Simulation summary

- Na3YIn2S6 (sodium yttrium indium sulfide) (#12): DFT-LDA enthalpy of mixing ΔH_mix from the R-3m end members NaInS2 and NaYS2 25.44 meV/atom